VO2(B) in C2/m was studied in r²SCAN+U, where its energy of formation equals -2.5 eV/atom. In experiments on V2O4 (P21/c), the formation enthalpy is -342 kcal/mol (298 K). Within r²SCAN+rVV10, Ni2La2I in C2/m, No. 12 is found to have an energy of formation of -0.8 eV/atom. Mg2TiO4 (magnesium orthotitanate) in P4_122, No. 91 was studied in r2SCAN meta-GGA, where its energy of formation equals -3.2 eV/atom. Experimentally, Mg2TiO4 (Fd-3m) has a formation enthalpy of -2163.3 kJ/mol (298 K). Ni3Sc in Pm-3m, No. 221 was studied in r2SCAN meta-GGA, where its energy of formation equals -0.4 eV/atom. SnIrMg in Pnma, No. 62 was studied in r2SCAN meta-GGA, where its energy of formation equals -0.4 eV/atom. Ge2ON2 in Cmc21 was studied in r²SCAN+rVV10, where its energy of formation equals -0.7 eV/atom. AlPdTi in P6_3/mmc, No. 194 was studied in r²SCAN+rVV10, where its energy of formation equals -0.7 eV/atom. Within r2SCAN meta-GGA, SnCdCuAgSe4 in I-4, No. 82 is found to have an energy of formation of -0.4 eV/atom. CdIBr in R3m was studied in r²SCAN+rVV10, where its energy of formation equals -0.9 eV/atom. Within r2SCAN meta-GGA, ZnCa5O6 in C2/m, No. 12 is found to have an energy of formation of -2.9 eV/atom. Mg6YLa in R-3m, No. 166 was studied in r2SCAN meta-GGA, where its energy of formation equals -0.1 eV/atom. Within r2SCAN meta-GGA, La2PdGa7 in P4mm is found to have an energy of formation of -0.7 eV/atom. ZrMgN2 in R-3m, No. 166 was studied in r²SCAN+rVV10, where its energy of formation equals -1.7 eV/atom. Mg3Ir5B2 in P4/mbm was studied in r2SCAN meta-GGA, where its energy of formation equals -0.5 eV/atom. Within DFT (PBEsol), SnHf2N MAX phase is found to have an energy of formation of -1.1 eV/atom. Ca7SrGe16O40 in Cm, No. 8 was studied in r²SCANh, where its energy of formation equals -2.3 eV/atom.